{"formula": "Cu2Rb3Cl7", "sg": "No. 68", "xc": "r2SCAN+rVV10 shifted to the HSE06 gap", "refractive index at long wavelengths": 2.01, "electronic permittivity": 4.04, "refractive index at 589 nm": 2.30, "birefringence at long wavelengths": 0.139, "birefringence at 589 nm": 0.215, "onset of direct absorption at 1 per μm [eV]": 2.48}
{"formula": "Cu6MgY12", "sg": "No. 204", "xc": "DFT-r2SCAN", "colour CIELAB (L*)": 79, "colour CIELAB (a*)": 2, "colour CIELAB (b*)": 1, "colour CIELAB (C*)": 2}
{"formula": "GaTi8Ge2", "sg": "No. 12", "xc": "DFT-r2SCAN", "electrons per atom (filled shells, Ti 3d)": 2.9, "band centre from the Fermi level (filled shells, Ti 3d) [eV]": -1.43, "electrons per atom (filled shells, Ga 4s)": 1.2, "band centre from the Fermi level (filled shells, Ga 4s) [eV]": -6.94, "electrons per atom (filled shells, Ga 4p)": 2.8, "band centre from the Fermi level (filled shells, Ga 4p) [eV]": -2.47}
{"formula": "Au2Ca3Ge", "sg": "No. 65", "xc": "DFT-r2SCAN", "states at the Fermi level per eV per atom of its element (Ca 3d)": 0.34, "states at the Fermi level per eV per atom of its element (Au 5d)": 0.041, "states at the Fermi level per eV per atom of its element (Ge 4s)": 0.021, "states at the Fermi level per eV per atom of its element (Ge 4p)": 0.51}
{"formula": "Ga2ZnCuSr2", "sg": "No. 72", "xc": "DFT-r2SCAN", "nearest neighbours (Cu–Ga) [Å]": 2.54, "nearest neighbours (Zn–Ga) [Å]": 2.62, "nearest neighbours (Sr–Zn) [Å]": 3.21}
{"formula": "PdRh3Ca2Sb4", "sg": "No. 115", "xc": "DFT-r2SCAN", "interband ε2 (0.5 eV)": 63, "interband ε2 (0.75 eV)": 45, "interband ε2 (1 eV)": 31, "interband ε2 (1.25 eV)": 24, "interband ε2 (1.5 eV)": 14, "interband ε2 (2 eV)": 8.0}
{"formula": "GaSrF5", "sg": "No. 19", "xc": "DFT-HSE06", "theoretical band gap [eV]": 8.39}
{"formula": "Ni2Fe3", "sg": "No. 123", "xc": "DFT-r2SCAN", "theoretical band gap [eV]": 0.00}
{"formula": "CdCaSrO2Cl2", "sg": "No. 8", "xc": "DFT-r2SCAN", "electron mass (normal to the bc plane) [m_e]": 0.46, "electron mass (along b) [m_e]": 0.48, "electron mass (along c) [m_e]": 0.49}
{"formula": "ZnCu2Si", "sg": "No. 166", "xc": "DFT-r2SCAN", "mean Bader charge (Cu) [e]": -0.08, "mean Bader charge (Zn) [e]": 0.10, "mean Bader charge (Si) [e]": 0.05}
{"formula": "Ga3SrBa", "sg": "No. 63", "xc": "DFT-r2SCAN", "mean Bader basin volume (Ba) [Å³]": 34.2, "mean Bader basin volume (Sr) [Å³]": 21.3, "mean Bader basin volume (Ga) [Å³]": 31.2}
{"formula": "CsHgRhF6", "sg": "P312", "xc": "DFT-r2SCAN", "energy of formation [eV per atom]": -2.05}
{"formula": "Ga2SbSe4", "sg": "P4/nnc", "xc": "r2SCAN+rVV10", "energy above hull [meV/atom]": 0.0, "cohesive energy [eV/atom]": 3.38, "density [g/cm³]": 5.21, "formation energy with spin-orbit coupling [eV/atom]": -0.567}
{"formula": "Rh2YB2", "sg": "No. 70", "xc": "DFT-r2SCAN", "states at the Fermi level per eV per atom of its element (Y 4d)": 0.60, "states at the Fermi level per eV per atom of its element (Rh 4d)": 0.34, "states at the Fermi level per eV per atom of its element (B 2p)": 0.24}
{"formula": "Zn3Ni2Y", "sg": "No. 191", "xc": "DFT-r2SCAN", "energy of formation [eV per atom]": -0.41}
{"formula": "YBiCr2O6", "sg": "R3", "xc": "r2SCAN+U shifted to the HSE06 gap", "onset of direct absorption at 1 per μm [eV]": 3.78, "theoretical onset above band gap [eV]": 0.30, "onset of direct absorption at 10 per μm [eV]": 4.16, "direct absorption at 589 nm [per μm]": 0.00, "efficiency of an ideal solar cell 0.5 μm thick by direct absorption [%]": 0.4}
{"formula": "SnAuTi2", "sg": "No. 123", "xc": "DFT-r2SCAN", "mean Bader basin volume (Ti) [Å³]": 12.1, "mean Bader basin volume (Au) [Å³]": 25.1, "mean Bader basin volume (Sn) [Å³]": 22.7}
{"formula": "CeK2Se3", "sg": "No. 12", "xc": "r2SCAN+rVV10", "mean Bader charge (K) [e]": 0.80, "mean Bader charge (Ce) [e]": 1.87, "mean Bader charge (Se) [e]": -1.15}
{"formula": "YK2IO6", "sg": "No. 225", "xc": "DFT-r2SCAN", "electron density of states mass [m_e]": 1.2, "effective density of conduction states at 300 K [per cm³]": 3.2e+19, "distance to the next conduction band [eV]": 3.25, "hole mass [m_e]": 2.4, "hole density of states mass [m_e]": 9.1, "effective density of valence states at 300 K [per cm³]": 6.9e+20}
{"formula": "IrCaTl2O6", "sg": "No. 14", "xc": "DFT-r2SCAN", "electrons per atom (filled shells, O 2p)": 4.9, "band centre from the Fermi level (filled shells, O 2p) [eV]": -3.84}
{"formula": "W2AmFrO8", "sg": "No. 2", "xc": "r2SCAN+U", "electrons per atom (filled shells, Am 6d)": 1.1, "band centre from the valence band top (filled shells, Am 6d) [eV]": -4.54, "electrons per atom (filled shells, Am 5f)": 6.2, "band centre from the valence band top (filled shells, Am 5f) [eV]": -0.57, "electrons per atom (filled shells, W 5d)": 3.0, "band centre from the valence band top (filled shells, W 5d) [eV]": -5.37}
{"formula": "calcium zinc oxysulfide", "sg": "No. 186", "xc": "DFT-r2SCAN", "mean Bader basin volume (Ca) [Å³]": 12.8, "mean Bader basin volume (Zn) [Å³]": 12.4, "mean Bader basin volume (O) [Å³]": 17.2, "mean Bader basin volume (S) [Å³]": 26.6}
{"formula": "Ce3ONSe2", "sg": "No. 12", "xc": "DFT-r2SCAN", "quadrupole coupling size (N) [MHz]": 0.476, "highest NQR line (N) [MHz]": 0.375}
{"formula": "AgPt2Zr2", "sg": "No. 127", "xc": "DFT-r2SCAN", "energy of formation [eV per atom]": -0.87}
{"formula": "GaYCa2Te5", "sg": "No. 36", "xc": "r2SCAN+rVV10", "energy of formation [eV per atom]": -1.38}
{"formula": "CuPtPdSc", "sg": "No. 119", "xc": "DFT-r2SCAN", "shear modulus [GPa]": 61.1, "Young's modulus [GPa]": 163, "Poisson ratio": 0.33, "density [g/cm³]": 11.2, "hydrostatic bulk modulus [GPa]": 163, "universal anisotropy index": 0.66}
{"formula": "Ag8In", "sg": "I4/mmm", "xc": "DFT-r2SCAN", "remark": "metallic, and in good metals electrons carry most of the heat", "bulk over shear modulus": 3.58, "longitudinal sound speed [km/s]": 3.66, "transverse sound speed [km/s]": 1.65, "mean sound speed [km/s]": 1.86, "Debye temperature [K]": 212, "minimum lattice thermal conductivity [W/(m K)]": 0.57}
{"formula": "VAlLi2O4", "sg": "No. 2", "xc": "r2SCAN+U shifted to the HSE06 gap", "refractive index at 589 nm (nearly perpendicular to the bc plane)": 1.80, "refractive index at 589 nm (at 28° from b)": 1.92, "refractive index at 589 nm (at 16° from c)": 2.10}
{"formula": "C9H8N2S5", "sg": "No. 2", "xc": "r2SCAN+rVV10", "mean Bader basin volume (C) [Å³]": 9.5, "mean Bader basin volume (H) [Å³]": 5.8, "mean Bader basin volume (N) [Å³]": 22.8, "mean Bader basin volume (S) [Å³]": 25.2}
{"formula": "CaCuMg6O8", "sg": "P4/mmm", "xc": "DFT-HSE06", "theoretical band gap [eV]": 0.81}
{"formula": "SrLa2Co3O9", "sg": "P-1", "xc": "r2SCAN+U", "resistivity times mean free path along worst axis [×10⁻¹⁶ Ω m²]": 54.5, "spin polarisation of current [%]": 100}
{"formula": "Sn6Mn4Mg", "sg": "No. 121", "xc": "DFT-r2SCAN", "mean Bader charge (Mg) [e]": 1.43, "mean Bader charge (Mn) [e]": 0.10, "mean Bader charge (Sn) [e]": -0.31}